First-principles data

- low-density non-crystalline InGaZnO4 (mass density 5.53 g/cm³), O atom (bonded to 2 In and 1 Zn at 1.96 to 2.04 Å), defect-free, melt-quenched sample 1: LAK on r²SCAN geometries (remark: such values missed their lab check; a learned potential made the glass) ¹⁷O quadrupole coupling constant (C_Q) 4.24 MHz